[r²SCAN] fcc Cu(110) after random deposition of 8.3 F atoms per nm² and a subsequent anneal, mean of 2 samples, 108 Å² surface cell: mean length of the Cu–F bonds joining the added atoms to the substrate = 1.92 Å